First-principles data

## calcium chromate (100) (I4₁/amd) deposited on molybdenum ditelluride (0001) (P6₃/mmc)
r2SCAN+rVV10 with HSE06 band edges results
barrier height for holes going from the film to the substrate: -3.06 eV
barrier height for electrons going from the substrate to the film: -0.710 eV

## calcium oxide (100) (Fm3̄m)/barium orthoplumbate (001) (I4/mmm)
r2SCAN+rVV10 results
ideal work of separation (W_sep): 0.638 J m-2
shortest interatomic distance across the interface: 2.43 Å
interface dipole: 0.548 eV

## neodymium oxychloride (001) (P4/nmm) deposited on silver gallium sulfide (101) (I4̄2d)
r2SCAN+rVV10 with HSE06 band edges results
remark: 4f levels left out
barrier height for holes going from the film to the substrate: -2.14 eV
barrier height for electrons going from the substrate to the film: 1.53 eV

## F-43m GaP(110) on P21/m HfSe3(001)
r2SCAN+rVV10 with HSE06 band edges results
barrier height for holes going from the film to the substrate: 0.576 eV
barrier height for electrons going from the substrate to the film: 1.96 eV

## ScTaNi₂Al₂ (Cmc2₁)
r²SCAN results
atomic volume: 14.5 Å^3/atom

## Ta₂W₂Re (I4/mmm)
GGA-PBEsol results
atomic volume: 16.1 Å^3/atom

## SrCdAsF (P4/nmm)
G0W0 with spin-orbit coupling results
computed energy gap: 1.88 eV

## gallium antimonide (110) (F4̄3m) with a titanium nitride (100) (Fm3̄m) overlayer, lattice match 2
r2SCAN+rVV10 with HSE06 band edges results
remark: this method failed a lab check: a barrier's change between two metals on one substrate
n-type SBH: 0.733 eV
p-type SBH: -0.119 eV